Within MACE-MPA-0 (machine-learned potential), the (100) surface of LaSnO [P4/nmm] (6.1 Å film) is found to have an E<sub>surf</sub> of 0.64 J/m2.
Within optB88-vdW, a substitutional tin impurity at the iron site in cubic Fe<sub>2</sub>Al<sub>3</sub>Si [Fd-3m] (1/8 substitution) is found to have a N(E) within ~0.4 eV of E<sub>F</sub> of 0.499 states/eV per atom.
Within r²SCAN, Zr2Se3 [R-3] is found to have a calculated bandgap of 0.00 eV.
Within LDA, the (110) face of tetragonal ordered Ta<sub>2</sub>W<sub>0.5</sub>Mo<sub>0.5</sub> [P4/mmm] (6.8-Å-thick slab) is found to have a N(E) within ~0.2 eV of E<sub>F</sub> of 1.090 states/eV per atom.
Within PET-OMat-S (machine-learned potential), the (010) face of orthorhombic BiAsS<sub>3</sub> [Pnma] (5.7-Å-thick slab) is found to have an E<sub>surf</sub> of 0.29 J/m2.
Within PBEsol, a substitutional niobium impurity at the molybdenum site in γ-sodium molybdate (1/4 substitution) is found to have a total spin magnetic moment of the cell of 1 μB and a largest atomic spin magnetic moment of 0.198 μB.
Within revTPSS, an atomically thin sheet of monoclinic SbSe<sub>2</sub> [C2/m] (2L) is found to have a reciprocal of the direction-averaged inverse hole effective mass of 0.332 m_e.
Within LDA, a substitutional rhenium impurity at the magnesium site in cubic magnesium germanide (1/16 substitution) (remark: doubtful) is found to have a total spin magnetic moment of the cell of 0.478 μB and a largest atomic spin magnetic moment of 0.260 μB.
The (11-20) surface of Sr2Ca4La [P3m1] (3.9 Å film) was studied in r²SCAN, where its E<sub>surf</sub> equals 0.54 J/m2.
Within r²SCAN, the (010) face of orthorhombic Zr<sub>5</sub>C<sub>4</sub>N [Immm] (4.6-Å-thick slab) is found to have an average distance from each atom to its closest neighbor of 2.196 angstrom, a slab thickness d between the centres of the outermost atoms of 2.275 angstrom and a shortest interatomic contact of 2.156 angstrom.
A (110) slab of Ba<sub>2</sub>Zn (approximately 12 Å thick, with Sr on the outermost Ba sites) was studied in HSE06, where its calculated bandgap equals 0.00 eV.
The (11-20) face of hexagonal lanthanum lutetium oxide (LaLuO<sub>3</sub>) [P6<sub>3</sub>/mmc] (5.7-Å-thick slab) was studied in SevenNet-l3i5 (machine-learned potential), where its E<sub>surf</sub> equals 1.02 J/m2.
The neutral barium self-interstitial in tetragonal barium iron tantalate (Ba<sub>2</sub>FeTaO<sub>6</sub>) [P4/mmm] (relative to the pure elements, supercell of 30 atoms) was studied in PBEsol (remark: not the ground state), where its defect formation enthalpy ΔH<sub>f</sub> equals 7.77 eV.
Within LDA, the (100) face of monoclinic Ag<sub>4</sub>Cu [C2/m] (9.4-Å-thick slab) is found to have a N(E) within ~0.2 eV of E<sub>F</sub> of 0.279 states/eV per atom.
The (010) face of monoclinic Ca<sub>2</sub>RuSi<sub>2</sub> [C2/m] (6.4-Å-thick slab) was studied in PBEsol, where its N(E) within ~0.2 eV of E<sub>F</sub> equals 0.621 states/eV per atom.
The (010) face of monoclinic TiRuO<sub>3</sub> [P2<sub>1</sub>/m] (11.0-Å-thick slab) was studied in HSE06, where its ionization energy equals 4.76 eV.
A substitutional nitrogen impurity at the boron site (7-fold site) in rhombohedral NiB<sub>4</sub> [R-3m] (1/52 substitution) was studied in r²SCAN, where its substitutional energy equals 1.27 eV.
Within HSE06, neutral antisite sulfur on the mercury sublattice (site 2 of 2) in tetragonal Hg<sub>2</sub>SiS<sub>4</sub> [I-4] (relative to the pure elements, supercell of 35 atoms) (remark: doubtful: it includes the strain energy of another functional's geometry) is found to have a defect formation enthalpy ΔH<sub>f</sub> of 2.11 eV.
Within PBEsol, trigonal Co<sub>2</sub>AgCu<sub>2</sub> [P3m1] is found to have a N(E) within ~0.4 eV of E<sub>F</sub> of 0.733 states/eV per atom, a spin polarisation near the Fermi level of -50.54 % and a largest atomic spin magnetic moment of 1.668 μB.
A neutral vacancy on the hydrogen sublattice in hexagonal BaHSI [P6<sub>3</sub>mc] (32-atom supercell) was studied in PBEsol (remark: doubtful: differences from other cells or methods may come from unequal k-meshes, smearings or other settings), where its largest atomic spin magnetic moment equals 0.697 μB.
Within PBEsol, the (101) face of tetragonal Ti<sub>3</sub>FeIr<sub>2</sub> [P4/mmm] (8.4-Å-thick slab) is found to have an E<sub>surf</sub> of 2.82 J/m2.
Within PBEsol, the (11-20) surface of SrMgZn2Si2 [P-3m1] (8.4 Å film) is found to have an E<sub>surf</sub> of 0.80 J/m2.
A neutral interstitial oxygen atom in tetragonal LaCu<sub>4</sub>P<sub>3</sub> [P4/mmm] (32-atom supercell) was studied in HSE06, where its N(E) within ~0.4 eV of E<sub>F</sub> equals 0.271 states/eV per atom.
Within r²SCAN, Mo substituting for Ir in A15 Ti3Ir [Pm-3n] (1 in 8) is found to have a N(E) within ~0.4 eV of E<sub>F</sub> of 1.285 states/eV per atom.